DFT results

According to rVV10, GeP (C2/m) has an electronic DOS in a window of about ±0.4 eV centered on the Fermi energy of 0.087 states/eV per atom and a frequency of the highest optical mode at Γ in the computed cell of 354.2 1/cm.